crystal & system & functional & remark & energy of mixing from PtS2 and PtSe2 as such sheets [meV/atom] \\
\hline
ordered PtSe$_{0.75}$S$_{1.25}$ & freestanding sheet & SevenNet-l3i5 (machine-learned potential) & doubtful: the cell and its end members may not have kept one structure & 4.521 \\
Pt2Se3S & sheet & DFT (PBE) & doubtful: the cell and its end members may not have kept one structure & 3.313 \\